Calculated properties

| Formula | Symmetry | Case | Functional | Remark | Result |
|---|---|---|---|---|---|
| am-SiO₂ with a surface OH concentration of 4.1 per nm² | - | surface O atom (bonded to Si, and to W of the adsorbate; 0.4 Å below the adsorbate-free surface's top heavy atom) beside the adsorbed product of the step O-H* + O-W(NtBu)2(NMe2)* → (O)2W(NtBu)2* + HNMe2 (earlier: W(NtBu)2(NMe2)2 binds at O-H and loses NMe2 as HNMe2), coverage 0.69 per nm² | r²SCAN on r²SCAN+rVV10 geometries | one small patch, and a learned potential made the glass; the surface is metastable, as it has a lower form; the product may have lower forms | O Bader charge (ground state) -1.42 e; net Bader charge of the core-ionized oxygen atom, core-hole charge included -0.82 e |
| monoclinic HfO2 | P21/c | Si on Hf's site next to interstitial H, charge -1 | r2SCAN | - | Bader effective charge of an individual O atom at a distance of 3.7 Å from the defect center -1.28 e; Bader effective charge of an individual O atom at a distance of 3.8 Å from the defect center -1.36 e; Bader effective charge of an individual O atom at a distance of 4.3 Å from the defect center -1.29 e |
| hydroxyl-terminated α-Al₂O₃(0001) at a bridging OH coverage of 15.3 nm⁻² | - | surface O atom (bonded to H and Al, and to P of the adsorbate; donating 2 H bonds to O; 0.5 Å above the adsorbate-free surface's top heavy atom) beside intact adsorbed PF5, coverage 0.73 per nm² | r²SCAN on r²SCAN+rVV10 geometries | at best metastable, as a reacted form is lower; a bond of the surface opens | O Bader charge (ground state) -1.47 e; net Bader charge of the core-ionized oxygen atom, core-hole charge included -0.94 e |